Computed values

formula & symmetry & functional & result \\
\hline
Ag2Se & P-3m1 & DFT-HSE06 & lowest optical phonon frequency at Γ (imaginary shown as negative) 37.82 cm-1 \\
Ga$_{3}$Al$_{2}$P$_{5}$ (gallium aluminum phosphide) & I$\bar{4}$m2 & DFT-PBEsol & lowest optical phonon frequency at Γ (imaginary shown as negative) 73.88 cm-1; average lattice thermal conductivity at 300 K 39.89 W/(m·K); in-plane (⊥ c) lattice thermal conductivity at 300 K 46.33 W/(m·K); direction-averaged lattice contribution to the thermal conductivity at 300 K with every element isotopically pure 40.84 W/(m·K) \\